Calculated properties

- clean Mo(110), C atom (bonded to O and 2 C; one of 2 alike) of intact adsorbed Ru(acac)3, at a coverage of 0.65/nm²: PBEsol ΔSCF on r²SCAN+rVV10 geometries (remark: its lab check passed, but had no case like this; partly dissociated, with a bond stretched by over 18%; at best metastable, as a reacted form is lower; a charge-transfer final state, so the main line may lie higher) C 1s binding energy (referenced to the Fermi level, calibrated to one measured line) 285.99 eV
- bare rutile TiO2(110), ordered monolayer of the thiol C11H22S (R-SH → RS* + H*, R = undec-10-enyl, H* on a surface anion), 3.49 molecules per nm², 2 per cell: r²SCAN+rVV10 on rev-vdW-DF2 geometries (remark: this kind of calculation missed its lab check; sensitive to the slab's thickness; such changes were mostly too negative; protons moved, so the layer isn't quite the equation's product) work function shift ΔΦ on coating (vacuum-level step, excluding band bending) -1.00 eV